Computed values

all-amorphous HfO₂-on-InGaZnO₄ stack, O atom (bonded to 1 Zn at 1.91 Å and 2 In at 2.04 to 2.14 Å; 5.2 Å from the defect's centre; 5.3 Å into the amorphous InGaZnO4 from the interface) at a Ga vacancy with added 2 H (charge +2; spin moment 1 μB; 2.3 Å into the amorphous InGaZnO4 from the interface) in a stack | PBEsol ΔSCF on HSE06 geometries (remark: atoms' shifts narrowly missed their lab check; one small model of the interface; the mean of any spin-split line; includes a wider rearrangement of the stack; atoms move off their sites) | O 1s core-level shift with respect to the mean binding energy in the interior of a-InGaZnO₄ without the defect -0.52 eV